| crystal | space group | case | functional | remark | result |
|---|---|---|---|---|---|
| Ca2NBr | R3m | - | r²SCAN | - | enthalpy of formation -1.66 eV atom⁻¹ |
| InAl4Sb5 | I-4 | - | LDA | - | enthalpy of formation -0.13 eV atom⁻¹ |
| In5Sn | C2/m | - | HSE12s | - | atomic volume 26.8 Å3/atom |
| Sn2Ge3 | R-3m | - | PET-MAD-S 1.6 (machine-learned potential) | - | lattice thermal conductivity (κxx + κyy + κzz)/3 at room temperature 10.52 W m-1 K-1; lattice thermal conductivity κ⊥ (normal to c) at room temperature 12.46 W m-1 K-1; c-axis lattice thermal conductivity at room temperature 6.626 W m-1 K-1; mean phonon thermal conductivity κph at room temperature, excluding phonon-isotope scattering 11.20 W m-1 K-1 |
| Sb4SeTe5 | C2/m | - | evGW0@r²SCAN | - | calculated electronic band gap 0.22 eV |
| GaPSiSe | P3m1 | - | PBEsol on HSE06 bands+SOC | - | one-third of the trace of the electron mobility tensor at room temperature 93.44 cm²/(V s); electron mobility in the ab plane at room temperature 120.4 cm²/(V s); μe along c at room temperature 39.58 cm²/(V s); one-third of the trace of the hole mobility tensor at room temperature 158.5 cm²/(V s); basal-plane hole mobility at room temperature 57.50 cm²/(V s); hole mobility along the c axis at room temperature 360.4 cm²/(V s) |
| InAuAs2 | P2/m | - | r²SCAN+SOC | - | enthalpy of formation -0.10 eV atom⁻¹ |
| Cd2Fe3Si | R-3m | - | HISS | - | electronic DOS in a window of about ±0.2 eV centered on the Fermi energy 0.213 states/eV per atom; electron spin polarization in an energy window around EF -23.16 %; largest local spin magnetic moment μ_spin 3.004 Bohr magnetons |
| B19 VPt | - | - | LDA | - | electronic DOS in a window of about ±0.2 eV centered on the Fermi energy 0.926 states/eV per atom; average vF 3.412 10⁵ m/s |
| Sn3Pb2Si3 | Amm2 | 2 GPa | GGA-PBEsol | without LO-TO splitting | ω_max(Γ) 406 cm^-1 |
| Ti6Ni4InGa | I4/mmm | - | r²SCAN | - | electronic DOS in a window of about ±0.4 eV centered on the Fermi energy 0.998 states/eV per atom; frequency of the highest optical mode at Γ in the computed cell 317.6 cm^-1; mixing energy relative to Ti3Ni2Ga and Ti3Ni2In in the P4/mmm structure 10.59 meV per atom |
| AlInGa2O6 | Cm | - | r²SCAN+D3(BJ) | - | density ρ 5.730 g/cm³; average nearest-neighbour interatomic distance 1.872 Å; cell parameter a 14.28 Å; cell parameter along the b axis 3.115 Å; cell parameter along the c axis 4.916 Å; conventional-cell β 91.77 ° |